Simulation summary

[DFT-r2SCAN] amorphous form of InGaZnO₄, Zn atom (neighbours O at 1.98, 2.03, 2.04 and 2.14 Å; H at 1.71 Å; nearest metal Ga at 2.84 Å; 1.71 Å from the defect) at interstitial H (charge -1; as H on metal; nearest metals Zn at 1.7 Å, Ga at 1.8 Å, Zn at 2.7 Å, Ga at 2.9 Å and Zn at 3.0 Å) (remark: such values missed their lab check; a learned potential made the glass; usually not the lowest form at this charge): ⁶⁷Zn quadrupole coupling constant (C_Q) = -13.9 MHz, asymmetry parameter η of the electric field gradient tensor = 0.80